First-principles data

Within r2SCAN, a S atom occupying an O lattice site paired with a La atom occupying a Hf lattice site in baddeleyite-type HfO2 (charge state -1, at the O site coordinated by 3 Hf at 2.04–2.14 Å) is found to have a Bader charge of O (mean over 3 atoms 3.5 Å from the defect's centre) of -1.35 e, a Bader charge of O (one atom 3.6 Å from the defect's centre) of -1.35 e, a Bader charge of O (one atom 3.8 Å from the defect's centre) of -1.35 e, a Bader charge of O (one atom 3.9 Å from the defect's centre) of -1.29 e and a Bader charge of Hf (one atom 4.0 Å from the defect's centre) of 2.63 e.

Within r²SCAN on r²SCAN+rVV10 geometries, an O atom (in O2; bonded to O, and to As of the surface) of reacted O3 (split into O2 (on As and Ga) and O (on As and Ga)) on pristine In0.5Ga0.5As(110) (coverage 0.69 × 10¹⁴ cm⁻²) (remark: the alloy is an ordered stand-in; other products may be lower; less sure, as electrons probably drifted into a level that the hole pulls down) is found to have a Bader charge of O (with the core hole, counting its charge) of -0.39 e and an adsorbate's gain of Bader electrons with the core hole (which overstates the charge transfer) of 0.66.

Within r2SCAN, a Sb atom occupying an Al lattice site in rhombohedral AlLaO3 [R-3c] (charge +2, atom: O with 1 Al at 1.93 Å, 1 Sb at 1.95 Å and 4 La at 2.54 to 3.04 Å, 1.9 Å from the defect) is found to have a Bader charge of O (ground state) of -1.44 e and a change in the Bader charge of O (from the perfect crystal) of 0.11 e.

An O atom (bonded to Mo) of intact adsorbed MoO2Cl2 on bare bixbyite In2O3(111) (coverage 0.56 per nm²) was studied in r²SCAN on r²SCAN+rVV10 geometries (remark: at best metastable, as a reacted form is lower; less sure, as electrons probably drifted into a level that the hole pulls down), where its Bader charge of O (with the core hole, counting its charge) equals -0.49 e and its adsorbate's gain of Bader electrons with the core hole (which overstates the charge transfer) equals 0.36.

Within r2SCAN, F on O's site next to Sr on Zr's site in monoclinic ZrO2 [P21/c] (charge -1, on the O site with 3 Zr at 2.05 to 2.16 Å, atom: O with 2 Zr at 1.95 to 2.05 Å and 1 Sr at 2.28 Å, 2.3 Å from the defect) is found to have a Bader charge of O (ground state) of -1.29 e and a change in the Bader charge of O (from the perfect crystal) of 0.01 e.

A surface O atom (bonded to H and Si, and to Fe of the adsorbate; level with the adsorbate-free surface's top heavy atom) beside the adsorbed product of the step O-H* + Fe(iPr-amd)2 → O-Fe(iPr-amd)* + HiPr-amd (iPr-amd = N,N'-diisopropylacetamidinato) on α-cristobalite SiO2(101) with 4.9 single silanols per nm² (coverage 0.61 per nm²) was studied in r²SCAN on r²SCAN+rVV10 geometries (remark: the product may have lower forms; less sure, as electrons probably drifted into a level that the hole pulls down), where its Bader charge of O (with the core hole, counting its charge) equals -0.94 e.

Within r²SCAN on r²SCAN+rVV10 geometries, a surface O atom (bonded to 2 H and Al; donating an H bond to O; 0.3 Å below the adsorbate-free surface's top heavy atom) beside intact adsorbed EtOH on OH-terminated α-Al2O3(0001) with terminal and bridging OH densities of 5.1 and 5.1 nm⁻², respectively (coverage 0.73 × 10¹⁴ cm⁻²) (remark: a bond of the surface opens) is found to have a Bader charge of O (ground state) of -1.37 e and a Bader charge of O (with the core hole, counting its charge) of -0.85 e.

C on O's site next to La on Hf's site in HfZrO4 [Pc] (polar orthorhombic phase, Hf and Zr in alternate (001) planes, charge +1, on the O site with 2 Hf at 2.12 to 2.24 Å and 2 Zr at 2.15 to 2.26 Å) was studied in r2SCAN, where its Bader charge of O (one atom 2.4 Å from the defect's centre) equals -1.33 e, its Bader charge of O (one atom 2.5 Å from the defect's centre, the lower in value of 2 sorts there) equals -1.33 e, its Bader charge of O (one atom 2.5 Å from the defect's centre, the higher in value of 2 sorts there) equals -1.21 e, its Bader charge of O (one atom 2.6 Å from the defect's centre) equals -1.30 e, its Bader charge of O (one atom 2.7 Å from the defect's centre, the lower in value of 2 sorts there) equals -1.35 e and its Bader charge of O (one atom 2.7 Å from the defect's centre, the higher in value of 2 sorts there) equals -1.23 e.

A Si-on-Hf antisite defect paired with a P atom occupying a Si lattice site in HfSiO4 [I41/amd] (charge state -1) was studied in r2SCAN, where its Bader charge of O (mean over 2 atoms 2.8 Å from the defect's centre, the higher in value of 2 sorts there) equals -1.47 e, its Bader charge of Hf (one atom 2.8 Å from the defect's centre) equals 2.73 e, its Bader charge of O (one atom 2.9 Å from the defect's centre) equals -1.48 e, its Bader charge of O (one atom 3.0 Å from the defect's centre) equals -1.47 e, its Bader charge of O (one atom 3.1 Å from the defect's centre) equals -1.49 e and its Bader charge of O (one atom 3.7 Å from the defect's centre) equals -1.59 e.

A surface O atom (bonded to 4 La; 1.1 Å below the adsorbate-free surface's top heavy atom) beside reacted SiH2I2 (split into H2ISi (on La and O) and I (on La)) on unfunctionalized (0001) face of hexagonal La2O3 (coverage 0.83 × 10¹⁴ cm⁻²) was studied in r²SCAN on r²SCAN+rVV10 geometries (remark: other products may be lower), where its Bader charge of O (ground state) equals -1.35 e.